DFT-PBEsol gives TiFeNiGa (F-43m, cubic) (remark: not the ground state) a C12 of 168.9 GPa, a C44 of 113.0 GPa, a largest local magnetic moment (spin contribution) of 0.646 Bohr magnetons, a ν_VRH of 0.343, a longitudinal wave velocity of the polycrystalline aggregate of 5.888 km/s and an aggregate shear-wave velocity VS of 2.879 km/s.